{"compound": "Ca2Fe2OS2F2", "space_group": "I4/mmm", "method": "PET-OMat-S (machine-learned potential)", "lowest optical-branch frequency at the BZ center (negative for an imaginary mode) [1/cm]": 23.50}
{"compound": "GeSi3", "space_group": "P3m1", "system": "-1.5% biaxial strain in the (0001) plane", "method": "DFT-r2SCAN", "lowest optical-branch frequency at the BZ center (negative for an imaginary mode) [1/cm]": 95.16}
{"compound": "CuSbBr4", "space_group": "P2/m", "method": "vdW-DF2", "lowest optical-branch frequency at the BZ center (negative for an imaginary mode) [1/cm]": 32.84}
{"compound": "PbSi5Ge5C", "space_group": "Cm", "method": "GFN1-xTB (tight binding)", "lowest optical-branch frequency at the BZ center (negative for an imaginary mode) [1/cm]": 50.65}
{"compound": "InGaAlP3", "space_group": "Imm2", "system": "(001) biaxial strain, ε = +1%", "method": "DFT-PBEsol", "lowest optical-branch frequency at the BZ center (negative for an imaginary mode) [1/cm]": 75.38, "average high-frequency dielectric constant": 10.07, "polarization-averaged long-wavelength refractive index": 3.174}
{"compound": "WCo3PtFe3", "space_group": "P-4m2", "method": "MACE-MPA-0 (machine-learned potential)", "lowest optical-branch frequency at the BZ center (negative for an imaginary mode) [1/cm]": 87.92}
{"compound": "CuPt-ordered InP0.5As0.5", "method": "PET-OMat-S (machine-learned potential)", "lowest optical-branch frequency at the BZ center (negative for an imaginary mode) [1/cm]": 47.69}
{"compound": "NiSi2", "space_group": "Fm-3m", "system": "-3% uniaxial strain along [001]", "method": "revPBE", "lowest optical-branch frequency at the BZ center (negative for an imaginary mode) [1/cm]": 298.8}
{"compound": "beta-MoSi2", "space_group": "P6222", "method": "DFT-PBEsol", "lowest optical-branch frequency at the BZ center (negative for an imaginary mode) [1/cm]": 193.3}
{"compound": "ordered Si0.5Ge0.5", "space_group": "P-6m2", "system": "+2% [11-20] uniaxial strain, lateral dimensions fixed", "method": "GFN1-xTB (tight binding)", "lowest optical-branch frequency at the BZ center (negative for an imaginary mode) [1/cm]": 63.96}
{"compound": "Ga2AlSb3", "space_group": "Imm2", "system": "3 GPa", "method": "DFT-PBE", "lowest optical-branch frequency at the BZ center (negative for an imaginary mode) [1/cm]": 52.29}
{"compound": "MgAgAs-type ScAuSn", "system": "uniaxial [001] strain of +1.5%", "method": "CHGNet 0.3.0+D3(BJ) (machine-learned potential)", "lowest optical-branch frequency at the BZ center (negative for an imaginary mode) [1/cm]": 98.33}
{"compound": "NaCu2", "space_group": "Fd-3m", "method": "PET-OMat-S (machine-learned potential)", "lowest optical-branch frequency at the BZ center (negative for an imaginary mode) [1/cm]": 118.5}
{"compound": "Hg3SeTe2", "space_group": "P3m1", "method": "PET-MAD-S 1.6 (machine-learned potential)", "lowest optical-branch frequency at the BZ center (negative for an imaginary mode) [1/cm]": 14.44}
{"compound": "CdTiPAs", "space_group": "R3m", "system": "+1% biaxial strain in the (0001) plane", "method": "DFT-PBEsol", "lowest optical-branch frequency at the BZ center (negative for an imaginary mode) [1/cm]": 50.01}
{"compound": "α-AlF3", "method": "DFT-PBEsol", "lowest optical-branch frequency at the BZ center (negative for an imaginary mode) [1/cm]": 97.59, "average high-frequency dielectric constant": 1.980, "polarization-averaged long-wavelength refractive index": 1.407, "birefringence n_∥ − n_⊥ relative to the optic axis": 0.001, "measured": "refractive index 1.38 (at 589 nm)"}